Calculated properties

Formula	Case	Theory	Remark	E_CBM − ε(+2/0), each charge state in its own ground-state site [eV]
oxygen vacancy in amorphous In–Ga–Zn–O (In:Ga:Zn = 1:3:6)	154-atom supercell, sample 1	HSE06 (relaxed in HSE06)	a learned potential made the glass; not checked against measurements; the RPA puts such levels lower in energy	0.18